First-principles data

Compound, Symmetry, System, experimental value, Theory, Calculated energy band gap [eV]
Ge2Si5C, I-4, "(100) surface, 10.5 Å film", -, GGA-PBEsol, 0.4
PtGe2, "Pnnm, #58", -, "band gap 0 eV (metallic, no gap)", r2SCAN meta-GGA, 0.0
θ-Al2Cu, "I4/mcm, #140", "(100) surface, film thickness 9.0 Å", "bulk Al2Cu (Al2Cu type, I4/mcm): band gap 0 eV (a metal, no gap)", GGA-PBEsol, 0.0
ordered Mg0.5Zn0.5S0.75Te0.25, "Amm2, #38", -, -, PBE0@PBE, 2.6
Ta2O5, -, "(010) film, about 13 Å thick", -, GGA-PBE, 0.8
WGeSi, -, "(110) film, about 14 Å thick, with Sn for the outermost Ge", -, GGA-PBE, 0.0
BiSbSeTe2, "R3m, #160", "isolated sheet, thickness of 3 layers", -, HSE06@PBE, 0.5
ordered Sn0.25Si0.75, "Cmcm, #63", "(001) surface, slab thickness 4.0 Å, H-passivated", -, DFT-LDA, 2.0